LDA predicts that monoclinic Cu2AlGaI8 in C2, No. 5 (remark: doubtful: it includes the strain energy of another functional's geometry) has a mixing energy relative to CuGaI4 and CuAlI4 in the I-4 structure of -0.045 meV/atom.